DFT (PBEsol) run on orthorhombic Co2Ni3Pd2 (space group Imm2) finished: lattice constant a = 2.573 Å, lattice constant b = 3.533 Å, lattice constant c = 18.06 Å, density = 10.25 g/cm³, mean distance to the nearest neighbour = 2.465 Å
bond-order (force field) run on monoclinic Cd3Te5Zn2 (space group Cm), (100) biaxial strain, ε_∥ = +1.6%, ε_⊥ = 0 finished: energy relative to the unstrained cell = 4.804 meV/atom, mean in-plane stress, positive in tension = 1.485 GPa